NiAl (space group R-3m, No. 166), neutral C at an interstitial site, supercell of 32 atoms | GGA-PBEsol | N(E) within ~0.4 eV of E<sub>F</sub> 0.477 states/eV per atom
(100) Si<sub>2</sub>C surface (space group Imm2, No. 44), 4.8 Å thick film | GGA-PBE | specific surface energy 1.78 J m⁻²
ordered Si<sub>0.0625</sub>Ge<sub>0.9375</sub> (space group P3m1, No. 156), neutral Ge vacancy (site 12 of 15), supercell of 48 atoms | GGA-PBEsol (remark: doubtful) | total spin moment per cell 0.497 Bohr magnetons | largest atomic spin magnetic moment 0.041 Bohr magnetons
(100) orthorhombic SrZrO<sub>3</sub> surface (space group Pnma, No. 62), 5.8 Å thick film | GGA-PBEsol | specific surface energy 1.13 J m⁻²
ordered InTe<sub>0.5</sub>Se<sub>0.5</sub>, two-dimensional structure | r²SCAN | cell parameter a 4.193 Å | cell length b 21.70 Å | mean NN distance 2.718 Å | vertical distance between the top and bottom atoms 5.705 Å | average distance from In to its 4 nearest neighbors 2.765 Å
ordered TiSi<sub>0.875</sub>Ge<sub>0.125</sub> (space group C2/m, No. 12), Sn-for-Si substitution (site 2 of 5), 1/14 substitution | r²SCAN | N(E) within ~0.4 eV of E<sub>F</sub> 0.534 states/eV per atom
pyrite-type SnO2 (space group Pa-3), (001) surface, 7.7 Å film | RPBE (remark: doubtful: it includes the strain energy of another functional's geometry) | specific surface energy 1.19 J m⁻²
In6PAs5 (space group C222), neutral P-on-In antisite (next to 3 As and 1 P), 24-atom cell, from the pure elements | PBE+D3 (remark: doubtful: it includes the strain energy of another functional's geometry) | E<sub>form</sub> 1.66 eV
(11-20) PtAs surface (space group P6<sub>3</sub>/mmc, No. 194), 3.9 Å thick film | GGA-PBE | vacuum work function 4.27 eV
Li<sub>4</sub>CuAg<sub>3</sub>S<sub>4</sub> (space group I-42m, No. 121) | GGA-PBEsol | B<sub>0</sub> 65 GPa
GaBAl<sub>4</sub>N<sub>6</sub> (space group Cm, No. 8) | PBE0@PBE | computed band gap 5.74 eV
BiSbTe<sub>3</sub> (space group P2/m, No. 10), two-dimensional structure, 1-layer-thick film | r2SCAN+D4 | computed band gap 1.04 eV